Au6 Cu5 Ni1(001) (Immm) (11.9 Å thick film) was studied in HSE06, where its DOS within ~0.2 eV of EF equals 0.266 states/eV per atom.
Within PBEsol, Sr2PtIn6 (P-3m1) (remark: doubtful) is found to have a DOS within ~0.2 eV of EF of 0.581 states/eV per atom.
Within OFR2, ZrV2Ga4 (I4/mmm) is found to have a DOS within ~0.2 eV of EF of 0.363 states/eV per atom.
Sn1 Ti1 V1(001) (I4/mmm) (21.4 Å thick film) was studied in HSE06, where its DOS within ~0.2 eV of EF equals 0.389 states/eV per atom.
Au2 Cu1(001) (I4/mmm) (21.9 Å thick film) was studied in HSE06, where its DOS within ~0.2 eV of EF equals 0.249 states/eV per atom.
Mn1 Ti1 V1 W1 (F-43m) was studied in OFR2, where its DOS within ~0.2 eV of EF equals 1.148 states/eV per atom and its avg. Fermi velocity vF equals 3.693 10⁵ m/s.
The (10-10) surface of HfPdNiAl (P63mc) (10.8 Å film) was studied in r²SCAN, where its DOS within ~0.2 eV of EF equals 0.513 states/eV per atom.
Bi2 Cu1 Y1(100) (P4/nmm) (6.7 Å thick film) was studied in BLYP, where its DOS within ~0.2 eV of EF equals 0.505 states/eV per atom.
A (001) film of Au5Ag6Ga (about 12 Å thick ({110} on the underlying tetragonal axes), with Cd for the outermost Ag) was studied in r²SCAN, where its DOS within ~0.2 eV of EF equals 0.265 states/eV per atom.
Ru2 Ti3(110) (P4/mmm) (8.6 Å thick film) was studied in vdW-DF2, where its DOS within ~0.2 eV of EF equals 0.843 states/eV per atom.
Ba1 Mn1 N3 (Cmcm) was studied in PBEsol, where its DOS within ~0.2 eV of EF equals 0.454 states/eV per atom.
A (100) film of YNi2Zn4 (about 10 Å thick (on the ordered crystal's own axes), with Ag for the outermost Zn) was studied in HSE06, where its DOS within ~0.2 eV of EF equals 0.543 states/eV per atom.
Within r²SCAN, Co5 Fe6 Ni1(10-10) (P-3m1) (6.9 Å thick film) is found to have a DOS within ~0.2 eV of EF of 0.505 states/eV per atom and a spin polarization P close to the Fermi level of -47.38 %.
Within PBEsol, Mg3 Pd1 Zn1(110) (C2/m) (8.7 Å thick film) (remark: doubtful) is found to have a DOS within ~0.2 eV of EF of 0.423 states/eV per atom.
Within HSE06, the (110) surface of La6CN2 (P-1) (9.3 Å film) (remark: doubtful: the cells may differ in a second way, such as a distortion that only some of them made, so their differences needn't come from the stated change) is found to have a DOS within ~0.2 eV of EF of 0.717 states/eV per atom.
Within PBEsol, V-phase Sc2AlSi2(100) (16.4 Å thick film) is found to have a DOS within ~0.2 eV of EF of 0.468 states/eV per atom.
Within PBEsol, the (10-10) surface of FeCo4Pt (P6/mmm) (3.5 Å film) is found to have a DOS within ~0.2 eV of EF of 1.074 states/eV per atom, a spin polarization P close to the Fermi level of -70.21 % and a maximum local spin moment of 2.782 μ_B.
Al1 Mg3 Y3 Zn2(10-10) (P-62m) (6.6 Å thick film) was studied in r²SCAN, where its DOS within ~0.2 eV of EF equals 0.948 states/eV per atom.
Within r²SCAN, Co1 Cu2 Ru1 Ti4 (P4mm) is found to have a DOS within ~0.2 eV of EF of 0.715 states/eV per atom, a spin polarization P close to the Fermi level of -0.45 % and a maximum local spin moment of 1.646 μ_B.
A (001)-oriented film of Mo1 Ta1 (film thickness ~11 Å, {110}-oriented with respect to the parent cubic axes) was studied in LDA, where its DOS within ~0.2 eV of EF equals 0.763 states/eV per atom.
Within HSE06, the (100) surface of LaIr2GaGe (P4/nmm) (10.5 Å film) is found to have a DOS within ~0.2 eV of EF of 0.434 states/eV per atom.
Mg4 Sc1 Zn5 (P4/mmm) was studied in AM05 (remark: doubtful), where its DOS within ~0.2 eV of EF equals 0.406 states/eV per atom.
Within WC, Al2 Nb3(100) (P4/mbm) (17.4 Å thick film) is found to have a DOS within ~0.2 eV of EF of 0.642 states/eV per atom.
UHg2 (P6/mmm) was studied in WC, where its DOS within ~0.2 eV of EF equals 1.401 states/eV per atom, its avg. Fermi velocity vF equals 1.961 10⁵ m/s, its spin polarization P close to the Fermi level equals 63.03 % and its maximum local spin moment equals 2.643 μ_B.
Within PBEsol, Rh1 S2 Te1(11-20) (R-3m) (8.8 Å thick film) is found to have a DOS within ~0.2 eV of EF of 0.315 states/eV per atom.
Within PBEsol, Co4 Ni1 Pt4(110) (I4/mmm) (11.2 Å thick film) is found to have a DOS within ~0.2 eV of EF of 1.242 states/eV per atom, a spin polarization P close to the Fermi level of -62.09 % and a maximum local spin moment of 2.037 μ_B.
In2 Mg4 N1(110) (I4_1/amd) (7.7 Å thick film) was studied in SCAN+rVV10 (remark: doubtful), where its DOS within ~0.2 eV of EF equals 0.397 states/eV per atom.
Rh1 Sc1 Si3 (Cmmm) was studied in r2SCAN+rVV10, where its DOS within ~0.2 eV of EF equals 0.391 states/eV per atom.
Ag1 Al1 (Fd-3m) was studied in HSE06, where its DOS within ~0.2 eV of EF equals 0.254 states/eV per atom.
C4 Hf1 Mo1 Ta2(010) (C2/m) (6.3 Å thick film) was studied in rMS-RPBEl, where its DOS within ~0.2 eV of EF equals 0.365 states/eV per atom.
The (10-11) surface of Ta2Nb5 (R-3m) (7.9 Å film) was studied in HSE12s, where its DOS within ~0.2 eV of EF equals 0.985 states/eV per atom.
Within r²SCAN, the (110) surface of SrPtAs (I41md) (13.6 Å film) is found to have a DOS within ~0.2 eV of EF of 0.461 states/eV per atom.